First-principles data

Crystal & System & Method & Remark & Result \\
\hline
interstitial O atom in the vicinity of the a-Al2O3/a-InGaZn4O7 interface & 4.3 Å into the amorphous InGaZn4O7 from interface 1, bonded to 1 Ga + 1 In + 2 Zn at charge 0, bonded to 2 Al + 1 In + 1 Zn at charge -2 & TASK & one site in one model; a metastable level in HSE06; the glass itself may hold the carrier; the defect moves or rebonds away from this site; its depth differs with its charge; the same calculation in HSE06 missed its lab check & (0/-1) charge transition level above the a-InGaZn4O7 VBM 1.29 eV \\
W on Zn's site with added H near the interface of amorphous HfO2 on amorphous InGaZn4O7 & 2.7 Å into the amorphous InGaZn4O7 from interface 1 & r2SCAN & one site in one model; one charge is only metastable; the glass itself may hold the carrier; includes a wider rearrangement of the stack; an unsure charge correction; its depth differs with its charge; not checked against measurements & (+5/+4) charge transition level above the a-InGaZn4O7 VBM 1.69 eV; (+4/+3) charge transition level above the a-InGaZn4O7 VBM 1.70 eV; (+4/+2) charge transition level above the a-InGaZn4O7 VBM 1.75 eV \\